DFT results

| Formula | Symmetry | System | Theory | Remark | Result |
|---|---|---|---|---|---|
| Co1 Ge2 Ni1 Pd2 Si2 | Pm | - | RPBE | doubtful: it includes the strain energy of another functional's geometry | enthalpy of formation -0.34 eV/atom |
| hafnium oxide (HfO2) | - | (010)-oriented slab, slab thickness of about 8 Å | HSE06@PBE | - | calculated bandgap 3.35 eV |